1. low-density a-InGaZnO4 model with ρ = 5.53 g·cm⁻³, O atom (bonded to 2 In and 1 Zn at 1.84 to 2.14 Å), non-defective cell, melt-quench realization 3: r2SCAN with semicore states (remark: such values missed their lab check; a learned potential made the glass) ¹⁷O quadrupolar coupling constant C_Q 4.97 MHz